Mg6SeTe5 (R3, rhombohedral) by DFT-r2SCAN => computed lowest direct band-gap energy E_dir 2.959 eV
IrPTe (Pmn21) by DFT-PBEsol => computed lowest direct band-gap energy E_dir 1.119 eV
ScGe2SbTe5 (Cm) by DFT-r2SCAN (remark: doubtful) => computed lowest direct band-gap energy E_dir 0.657 eV
In3Ga5P2As6 (R3m, rhombohedral), under 1 GPa pressure by r2SCANh+SOC => computed lowest direct band-gap energy E_dir 0.772 eV
wurtz-kesterite Cu2ZnSiS4 by DD-r2SCANH => computed lowest direct band-gap energy E_dir 3.271 eV; vs experiment: Cu2ZnSiS4 (wurtz-stannite, Pmn21): smallest direct gap = 3.39 eV (single crystal, E perpendicular to c, extrapolated to 0 K, piezoreflectance)
HfSi2O6 (Cm, monoclinic) by DFT-HSE06 => computed lowest direct band-gap energy E_dir 4.541 eV
Li2TlAsI6 (R-3, rhombohedral), +2% axial strain in the [0001] direction by evGW0@r2SCAN => computed lowest direct band-gap energy E_dir 3.383 eV
GeSiC2 (P-4m2), -1.2% biaxial strain in the (001) plane by DFT-r2SCAN => computed lowest direct band-gap energy E_dir 2.220 eV